According to r²SCAN, a neutral carbon interstitial defect (Cᵢ) in AgAuPd₂Sn₄ [P3̄m1, No. 164] (32-atom cell) has a largest shift of a host atom of 0.889 Å.

According to r²SCAN, neutral interstitial astatine (Atᵢ) in AtO₆RhSr [P312, No. 149] (27-atom cell) has a largest shift of a host atom of 0.603 Å.